Calculated properties

Within r2SCAN+rVV10, Rb2HfCl4F2 [No. 12] is found to have an electron mass parallel to the b-axis of 0.91 m0, an electron m* at 20° relative to [10−1] of 4.5 m0 and an electron m* at 18° relative to [101] of 28 m0. Within r2SCAN, BaErCuS3 [Cmcm] is found to have a me* along a of 0.35 m0, an electron mass parallel to the b-axis of 0.82 m0 and an electron m* (∥ c) of 0.93 m0. Sn2TeAt2 [No. 166] was studied in r2SCAN+rVV10, where its me* (∥ ab) equals 0.16 m0 and its electron m* (∥ c) equals 0.38 m0. RbNaCaCl4 [No. 74] was studied in r2SCAN+rVV10, where its electron m* (∥ c) equals 0.50 m0, its me* along a equals 0.50 m0 and its electron mass parallel to the b-axis equals 0.52 m0. Within r2SCAN+rVV10, C28H29NO5 [P1] is found to have a conduction-band effective mass at 16° from the a axis of 6.8 m0, an electron m* at 26° relative to [1−1−1] of 28 m0 and an electron m* at 2° relative to [01−1] of 34 m0. Ba9Y2Si6O24 [No. 148] was studied in r2SCAN, where its me* (∥ ab) equals 0.56 m0 and its electron m* (∥ c) equals 0.57 m0. Within r2SCAN, Ga2SiF6 [No. 58] is found to have an electron m* (∥ c) of 0.84 m0, a me* along a of 0.96 m0 and an electron mass parallel to the b-axis of 1.1 m0. Within r2SCAN+rVV10, nickel hexathiohypodiphosphate (NiPS3) [No. 148] is found to have a me* (∥ ab) of 3.1 m0 and an electron m* (∥ c) of 15 m0. Within r2SCAN+rVV10, Ba5Ti2As6 [No. 55] is found to have a me* along a of 0.66 m0, an electron m* (∥ c) of 1.0 m0 and an electron mass parallel to the b-axis of 11 m0. Within r2SCAN+rVV10, K2CeSbSe4 [No. 10] is found to have an electron mass parallel to the b-axis of 0.18 m0, an effective electron mass at 4° to the a* axis of 0.62 m0 and an electron m* at 4° relative to the c axis of 1.0 m0. Within r2SCAN, PdRhF6 [R-3] is found to have a me* (∥ ab) of 8.1 m0 and an electron m* (∥ c) of 8.2 m0. Cs2LiIn3F12 [No. 166] was studied in r2SCAN, where its me* (∥ ab) equals 0.60 m0 and its electron m* (∥ c) equals 0.63 m0. Within r2SCAN+U+rVV10, NaLi2VBr6 [No. 146] is found to have a me* (∥ ab) of 5.9 m0 and an electron m* (∥ c) of 4.2 m0. PbPdF4 [No. 140] was studied in r2SCAN, where its me* (∥ ab) equals 1.8 m0 and its electron m* (∥ c) equals 0.92 m0. Within r2SCAN+rVV10, Tl3OsCl7 [No. 8] is found to have an electron mass parallel to the b-axis of 2.5 m0 and a me* (13° from c*) of 3.4 m0. Within r2SCAN, CaAg2Se2 [No. 164] is found to have a me* (∥ ab) of 0.17 m0 and an electron m* (∥ c) of 0.14 m0.